| crystal | symmetry | system | theory | remark | quadrupole coupling eQVzz/h of ¹⁷O [MHz] | net spin on the atom (in its Voronoi cell) [electrons] |
|---|---|---|---|---|---|---|
| HfSiO4 | I41/amd | La on Hf's site next to a vacancy of O, charge 0, spin 1/2, about Cs symmetry, nucleus: O with 1 Si at 1.61 Å and 2 Hf at 2.21 to 2.25 Å, 1.61 Å from the atom with the most spin | r2SCAN on HSE06 geometries | this charge is never the stable one | 3.43 | 0.089 |
| MgO | - | Tc substitutional on Mg ($\mathrm{Tc_{Mg}}$), charge +1, spin 1, about D4h symmetry, nucleus: O with 1 Tc at 2.05 Å and 5 Mg at 2.14 to 2.19 Å, 2.05 Å from the atom with the most spin, mean of 2 alike | r2SCAN on HSE06 geometries | - | -2.30 | 0.111 |